Simulation summary

Calculations on Gd2Te4O11 (C2/c) with DFT-r2SCAN yield a B0 of 59 GPa.
With DFT-r2SCAN, we obtain for Pt₈Cr (I4/mmm, No. 139) a B0 of 258 GPa.
With DFT-r2SCAN, we obtain for Y3Ag4Al2 (C2/m) a B0 of 77 GPa.
Calculations on BiInMg₄ (P4/mmm, No. 123) with DFT-r2SCAN yield a B0 of 40 GPa.
With DFT-r2SCAN, we obtain for Mo₃Y₂O₁₂ (P-42₁m, No. 113) a B0 of 66 GPa.
Calculations on α-Tb₂S₃ with DFT-r2SCAN yield a B0 of 86 GPa.
Calculations on CdMg₂SeS₂ (Cmc2₁, No. 36) with r²SCAN+rVV10 yield a B0 of 58 GPa.
As measured, BeSe (F-43m) has a bulk modulus of 92.2 GPa. Calculations on BeSe (P4₂/mnm, No. 136) with DFT-r2SCAN yield a B0 of 73 GPa.
With DFT-r2SCAN, we obtain for Al₄AuPd₃La₂ (P-4m2, No. 115) a B0 of 103 GPa.
With DFT-r2SCAN, we obtain for Zn₂Rh₄TiSi (P4/mmm, No. 123) a B0 of 223 GPa.
With DFT-r2SCAN, we obtain for CaPtIn (Pnma) a B0 of 82 GPa.
With DFT-r2SCAN, we obtain for ZrTiPdCu (P4mm) a B0 of 140 GPa.